DFT results

gas-phase abstraction from WOF4 by GeH3 to form WOF3 and GeH3F by ωB97X-D3(BJ) => activation entropy at 298 K and 1 bar (from separated reactants, doublet path) -128.3 J/(mol K), zero-point contribution to the activation enthalpy (from separated reactants, doublet path) 1.5 kJ/mol
gas-phase protolysis Ti(N(CH3)2)3Cp + CH3OH → Ti(N(CH3)2)3(CH3O) + CpH by ωB97X-D3(BJ) => activation entropy at 298 K and 1 bar (from separated reactants, singlet path) -173.1 J/(mol K), zero-point contribution to the activation enthalpy (from separated reactants, singlet path) -9.7 kJ/mol